We ran MACE-MPA-0 (machine-learned potential) on Na2HCl (space group #166) ((0001) plane strained biaxially by -0.8%) and found that its elastic strain energy is 0.430 meV per atom and its mean in-plane stress σ_∥ (positive = tensile) is -0.476 GPa.

When ZnIn6SiN8 (space group #6) is calculated with GFN1-xTB (tight binding), the lowest optical phonon frequency at Γ (imaginary shown as negative) is 46.45 cm⁻¹.

We ran rSCAN on NaTlCl3 (sodium thallium chloride) (space group #225) and found that its volume per atom is 33.7 A^3/atom.

We ran SCAN on CaAl2ZrO6 (calcium aluminum zirconium oxide) (space group #123) (with the lattice vectors of SrAl2ZrO6) and found that its directional harmonic mean hole mass ⟨1/m_h*⟩⁻¹ is 0.806 mₑ.

When TaNbO5 (tantalum niobium oxide) (space group #6) is calculated with GW (G₀W₀@PBE), the computed smallest valence-to-conduction band gap at the same k-point is 3.699 eV.

We ran PET-OMAD-S+D3(BJ) (machine-learned potential) on MgZnW2O8 (magnesium zinc tungsten oxide) (space group #3) (-2.4% axial strain in the [001] direction) and found that its volume per atom is 10.7 A^3/atom.

We ran WC on PbZnSSe (space group #156) and found that its computed smallest valence-to-conduction band gap at the same k-point is 0.928 eV.

When Ta2AsP (space group #187) is calculated with GGA-PBE, the lowest optical phonon frequency at Γ (imaginary shown as negative) is 149.7 cm⁻¹.